Calculated properties

Al6PtBa (P4/mmm, no. 123) by DFT (PBEsol) -> average DOS within approximately ±0.2 eV of the Fermi level 0.304 states/eV per atom, G_H 49.14 GPa, VRH-averaged elastic modulus E 122.3 GPa, elastic modulus C11 152.1 GPa, elastic modulus C12 32.86 GPa, elastic modulus C13 50.68 GPa
TePI (P3m1) by r2SCAN+D3(BJ) -> harmonic mean of the directional hole effective masses 0.425 m0
TiNi2B2 (I4/mmm) by rVV10 -> formation enthalpy -0.5 eV per atom
NbTaLu2O8 (P2, no. 3) by DFT (PBEsol) -> relative permittivity ε_r (electronic contribution, averaged over directions) 4.973, mean long-wavelength refractive index 2.230
Ti6CSb (R-3) by MACE-MPA-0 (machine-learned potential) -> average volume per atom 16 A^3/atom
NiPtAl4 (Cmmm, no. 65) by DFT (PBEsol) -> lowest ω_opt(Γ) (< 0 if imaginary) 90.34 1/cm
Zn2CdBeS4 (R3m, no. 160) by DFT (PBEsol) -> formation enthalpy -0.8 eV per atom
BiZr2Sb (R3m, no. 160), -0.75% uniaxial strain parallel to [0001] by r2SCAN meta-GGA -> a-axis length 4.101 Å, cell parameter along the c axis 21.24 Å, mass per unit volume 8.265 g/cm^3, mean NN distance 2.907 Å, d_min(Zr–first shell) 2.858 Å, maximum first-shell bond length around zirconium 3.062 Å